Calculated properties

PBEsol gives the band of the antisymmetric Si-H stretch of SiH3 bonded to Ge (2 modes per cell) at the reacting site after the step SiH4(g) → SiH3* + H* (at neighbouring atoms of two dimers in one row (bare Ge and bare Ge)) on pristine Si(001)(2×1) (in-plane cell area of 2.4 nm²) (remark: not checked against measurements; the product may have lower forms) an infrared intensity (per cell, field normal to the surface) of 3.8 km/mol.

rev-vdW-DF2 gives the band of the O-H stretch of weakly hydrogen-bonded OH bonded to Si (the lower in wavenumber of 2 such; one mode per cell) at the reacting site after the step O-H* + HfBr4 → O-HfBr3* + HBr on (101)-oriented alpha-cristobalite SiO2 with 4.9 Q3 Si-OH surface sites per nm² (in-plane cell area of 1.6 nm²) (remark: not checked against measurements; the product may have lower forms) an infrared intensity (per cell, field normal to the surface) of 120 km/mol.